At the r2SCAN + T-matrix and Boltzmann transport level, antimony at the gallium position (Sb(Ga)) in β-Ga2O3 (neutral defects on octahedrally coordinated Ga sites at 1×10²⁰ cm⁻³) (remark: this method missed its lab check; the longest shear waves are probably too slow) shows a ⟨τph-def⁻¹⟩ at 1 THz of 2.2 ns⁻¹.
At the HSE06 (partly with r2SCAN force constants) + T-matrix and Boltzmann transport level, Zr on In's site in ZnInGaO4 (space group R3m) (ordered model, charge +1, no free-carrier scattering, 1e20 defects/cm³) (remark: the same calculation in r2SCAN missed its lab check on dopants that give free carriers; the defect's scattering is probably a little low; the change in the bonds probably reaches beyond the atoms calculated; the real, disordered material conducts heat much less well) shows a ⟨τph-def⁻¹⟩ at 0.5 THz of 0.0067 ns⁻¹, a ⟨τph-def⁻¹⟩ at 1 THz of 0.13 ns⁻¹, a ⟨τph-def⁻¹⟩ at 1.5 THz of 3.3 ns⁻¹, a ⟨τph-def⁻¹⟩ at 2 THz of 3.0 ns⁻¹, a ⟨τph-def⁻¹⟩ at 3 THz of 39 ns⁻¹ and a ⟨τph-def⁻¹⟩ at 4 THz of 27 ns⁻¹.
According to r2SCAN + T-matrix and Boltzmann transport, phosphorus at the oxygen position (P(O)) in ZnO (q = -1, defect density 1×10²⁰ cm⁻³, without phonon-carrier scattering) (remark: this method missed its lab check on dopants that give free carriers; the defect's scattering is probably a little low; the change in the bonds probably reaches beyond the atoms calculated) has a ⟨τph-def⁻¹⟩ at 1.5 THz of 4.6 ns⁻¹, a ⟨τph-def⁻¹⟩ at 2 THz of 28 ns⁻¹, a ⟨τph-def⁻¹⟩ at 3 THz of 48 ns⁻¹ and a ⟨τph-def⁻¹⟩ at 4 THz of 48 ns⁻¹.
At the HSE06 (partly with r2SCAN force constants) + T-matrix and Boltzmann transport level, cadmium at the aluminum position (Cd(Al)) in sapphire (Al2O3) (q = -1, defect density 1×10²⁰ cm⁻³, without phonon-carrier scattering) (remark: the same calculation in r2SCAN missed its lab check on dopants that give free carriers; the defect's scattering is probably a little low) shows a ⟨τph-def⁻¹⟩ at 2 THz of 2.0 ns⁻¹, a ⟨τph-def⁻¹⟩ at 3 THz of 56 ns⁻¹, a ⟨τph-def⁻¹⟩ at 4 THz of 250 ns⁻¹, a ⟨τph-def⁻¹⟩ at 6 THz of 92 ns⁻¹, a ⟨τph-def⁻¹⟩ at 8 THz of 100 ns⁻¹ and a ⟨τph-def⁻¹⟩ at 12 THz of 160 ns⁻¹.
According to HSE06 (partly with r2SCAN force constants) + T-matrix and Boltzmann transport, selenium at the germanium position (Se(Ge)) in zincblende Ge0.5Si0.5 (ordered approximant, q = +1 defect with 1 unpaired e⁻, 1E20 defects/cc, free-carrier scattering not included) (remark: the same calculation in r2SCAN missed its lab check on dopants that give free carriers; leaves out scattering by the defect's spin or reorientation; from a small supercell, whose images affect the defect strongly; the real, disordered material conducts heat much less well) has a ⟨τph-def⁻¹⟩ at 0.5 THz of 0.089 ns⁻¹, a ⟨τph-def⁻¹⟩ at 1 THz of 1.7 ns⁻¹, a ⟨τph-def⁻¹⟩ at 1.5 THz of 13 ns⁻¹, a ⟨τph-def⁻¹⟩ at 2 THz of 82 ns⁻¹, a ⟨τph-def⁻¹⟩ at 3 THz of 70 ns⁻¹ and a ⟨τph-def⁻¹⟩ at 4 THz of 43 ns⁻¹.
At the PBEsol (partly with r2SCAN force constants) + T-matrix and Boltzmann transport level, cadmium at the carbon position (Cd(C)) in 3C-SiC (space group F-43m) (q = +4, defect density 1×10²⁰ cm⁻³, without phonon-carrier scattering) (remark: the same calculation in r2SCAN missed its lab check on dopants that give free carriers; the defect's scattering is probably a little low; from a small supercell, whose images affect the defect strongly) shows a ⟨τph-def⁻¹⟩ at 2 THz of 12 ns⁻¹, a ⟨τph-def⁻¹⟩ at 3 THz of 6.0 ns⁻¹, a ⟨τph-def⁻¹⟩ at 4 THz of 12 ns⁻¹, a ⟨τph-def⁻¹⟩ at 6 THz of 48 ns⁻¹, a ⟨τph-def⁻¹⟩ at 8 THz of 150 ns⁻¹ and a ⟨τph-def⁻¹⟩ at 12 THz of 140 ns⁻¹.
According to r2SCAN + T-matrix and Boltzmann transport, iridium on a lattice site (Ir(Si)) in Si (1 × 10²⁰ cm⁻³ neutral defects, each with 1 unpaired spin) (remark: this method missed its lab check; leaves out scattering by the defect's spin or reorientation; rough, as its electronic state depends on the k-points) has a ⟨τph-def⁻¹⟩ at 1 THz of 2.7 ns⁻¹, a ⟨τph-def⁻¹⟩ at 1.5 THz of 41 ns⁻¹, a ⟨τph-def⁻¹⟩ at 2 THz of 710 ns⁻¹, a ⟨τph-def⁻¹⟩ at 3 THz of 220 ns⁻¹, a ⟨τph-def⁻¹⟩ at 4 THz of 130 ns⁻¹ and a ⟨τph-def⁻¹⟩ at 6 THz of 110 ns⁻¹.
At the r2SCAN + T-matrix and Boltzmann transport level, K on Mg's site in MgO (space group Fm-3m) (charge -1, no free-carrier scattering, 1e20 defects/cm³) (remark: this method missed its lab check on dopants that give free carriers; the defect's scattering is probably a little low) shows a ⟨τph-def⁻¹⟩ at 2 THz of 0.30 ns⁻¹, a ⟨τph-def⁻¹⟩ at 3 THz of 1.6 ns⁻¹, a ⟨τph-def⁻¹⟩ at 4 THz of 5.6 ns⁻¹, a ⟨τph-def⁻¹⟩ at 6 THz of 84 ns⁻¹, a ⟨τph-def⁻¹⟩ at 8 THz of 120 ns⁻¹ and a ⟨τph-def⁻¹⟩ at 12 THz of 170 ns⁻¹.
According to r2SCAN + T-matrix and Boltzmann transport, gold at the indium position (Au(In)) in bixbyite In2O3 (In position of site symmetry S6, defect charge +2, defect density 1E20/cm³, electron-phonon scattering not included) (remark: this method missed its lab check on dopants that give free carriers; the defect's scattering is probably a little low) has a ⟨τph-def⁻¹⟩ at 0.5 THz of 0.044 ns⁻¹, a ⟨τph-def⁻¹⟩ at 1 THz of 0.62 ns⁻¹, a ⟨τph-def⁻¹⟩ at 1.5 THz of 2.9 ns⁻¹, a ⟨τph-def⁻¹⟩ at 2 THz of 9.5 ns⁻¹, a ⟨τph-def⁻¹⟩ at 3 THz of 28 ns⁻¹ and a ⟨τph-def⁻¹⟩ at 4 THz of 47 ns⁻¹.
At the r2SCAN + T-matrix and Boltzmann transport level, antimony at the gallium position (Sb(Ga)) in GaAs (1 × 10²⁰ cm⁻³ defects in the +1 charge state, 1 unpaired electron each, excluding scattering by free carriers) (remark: this method missed its lab check on dopants that give free carriers; the defect's scattering is probably a little low; leaves out scattering by the defect's spin or reorientation) shows a ⟨τph-def⁻¹⟩ at 0.5 THz of 0.30 ns⁻¹, a ⟨τph-def⁻¹⟩ at 1 THz of 13 ns⁻¹, a ⟨τph-def⁻¹⟩ at 1.5 THz of 210 ns⁻¹, a ⟨τph-def⁻¹⟩ at 2 THz of 81 ns⁻¹, a ⟨τph-def⁻¹⟩ at 3 THz of 42 ns⁻¹ and a ⟨τph-def⁻¹⟩ at 4 THz of 10 ns⁻¹.
At the PBEsol (partly with r2SCAN force constants) + T-matrix and Boltzmann transport level, Pd on Al's site in wurtzite AlN (space group P63mc) (neutral, 3 unpaired electrons, 1e20 defects/cm³) (remark: the same calculation in r2SCAN missed its lab check; leaves out scattering by the defect's spin or reorientation) shows a ⟨τph-def⁻¹⟩ at 2 THz of 5.4 ns⁻¹, a ⟨τph-def⁻¹⟩ at 3 THz of 600 ns⁻¹, a ⟨τph-def⁻¹⟩ at 4 THz of 85 ns⁻¹, a ⟨τph-def⁻¹⟩ at 6 THz of 56 ns⁻¹, a ⟨τph-def⁻¹⟩ at 8 THz of 92 ns⁻¹ and a ⟨τph-def⁻¹⟩ at 12 THz of 100 ns⁻¹.
According to PBEsol (partly with r2SCAN force constants) + T-matrix and Boltzmann transport, molybdenum at the aluminum position (Mo(Al)) in cubic AlP (1 × 10^20 defects per cm^3, each with charge +1 and 2 unpaired electrons, no phonon scattering by free carriers) (remark: the same calculation in r2SCAN missed its lab check on dopants that give free carriers; the defect's scattering is probably a little low; leaves out scattering by the defect's spin or reorientation) has a ⟨τph-def⁻¹⟩ at 1 THz of 0.40 ns⁻¹, a ⟨τph-def⁻¹⟩ at 1.5 THz of 2.9 ns⁻¹, a ⟨τph-def⁻¹⟩ at 2 THz of 20 ns⁻¹, a ⟨τph-def⁻¹⟩ at 3 THz of 130 ns⁻¹, a ⟨τph-def⁻¹⟩ at 4 THz of 81 ns⁻¹ and a ⟨τph-def⁻¹⟩ at 6 THz of 64 ns⁻¹.
At the r2SCAN + T-matrix and Boltzmann transport level, chromium at the silicon position (Cr(Si)) in beta-Si3N4 (charge q = 0, 2S = 2, n_def = 1×10²⁰ cm⁻³) (remark: this method missed its lab check; leaves out scattering by the defect's spin or reorientation; this method makes the pure crystal's conductivity far too high) shows a ⟨τph-def⁻¹⟩ at 2 THz of 0.52 ns⁻¹, a ⟨τph-def⁻¹⟩ at 3 THz of 7.0 ns⁻¹, a ⟨τph-def⁻¹⟩ at 4 THz of 18 ns⁻¹, a ⟨τph-def⁻¹⟩ at 6 THz of 160 ns⁻¹, a ⟨τph-def⁻¹⟩ at 8 THz of 130 ns⁻¹ and a ⟨τph-def⁻¹⟩ at 12 THz of 100 ns⁻¹.
At the PBEsol (partly with r2SCAN force constants) + T-matrix and Boltzmann transport level, Zn on C's site in C (space group Fd-3m) (charge -2, no free-carrier scattering, 1e20 defects/cm³) (remark: the same calculation in r2SCAN missed its lab check on dopants that give free carriers; from a small supercell, whose images affect the defect strongly) shows a ⟨τph-def⁻¹⟩ at 4 THz of 1.8 ns⁻¹, a ⟨τph-def⁻¹⟩ at 6 THz of 28 ns⁻¹, a ⟨τph-def⁻¹⟩ at 8 THz of 730 ns⁻¹, a ⟨τph-def⁻¹⟩ at 12 THz of 73 ns⁻¹, a ⟨τph-def⁻¹⟩ at 16 THz of 120 ns⁻¹ and a ⟨τph-def⁻¹⟩ at 24 THz of 100 ns⁻¹.
At the HSE06 (partly with r2SCAN force constants) + T-matrix and Boltzmann transport level, germanium at the beryllium position (Ge(Be)) in wurtzite BeO (space group P63mc) (charge q = 0, n_def = 1×10²⁰ cm⁻³) (remark: the same calculation in r2SCAN missed its lab check) shows a ⟨τph-def⁻¹⟩ at 3 THz of 680 ns⁻¹, a ⟨τph-def⁻¹⟩ at 4 THz of 250 ns⁻¹, a ⟨τph-def⁻¹⟩ at 6 THz of 71 ns⁻¹, a ⟨τph-def⁻¹⟩ at 8 THz of 150 ns⁻¹, a ⟨τph-def⁻¹⟩ at 12 THz of 140 ns⁻¹ and a ⟨τph-def⁻¹⟩ at 16 THz of 170 ns⁻¹.
According to PBEsol (partly with r2SCAN force constants) + T-matrix and Boltzmann transport, sulfur at the arsenic position (S(As)) in cubic BAs (q = +1, defect density 1×10²⁰ cm⁻³, without phonon-carrier scattering) (remark: the same calculation in r2SCAN missed its lab check on dopants that give free carriers) has a ⟨τph-def⁻¹⟩ at 1.5 THz of 0.087 ns⁻¹, a ⟨τph-def⁻¹⟩ at 2 THz of 0.27 ns⁻¹, a ⟨τph-def⁻¹⟩ at 3 THz of 1.5 ns⁻¹, a ⟨τph-def⁻¹⟩ at 4 THz of 7.3 ns⁻¹, a ⟨τph-def⁻¹⟩ at 6 THz of 44 ns⁻¹ and a ⟨τph-def⁻¹⟩ at 8 THz of 48 ns⁻¹.